At the r2SCAN level, P_S (next to 1 Ca and 3 Cd) in Ca₂CdHgS₄ (P3m1, No. 156) (25% P) (remark: doubtful: the moment doesn't fit the electron count, so bands are partly filled on this k-mesh) shows a total spin moment per cell of 0.669 μB and a maximum spin magnetic moment on a single atom of 0.369 μB.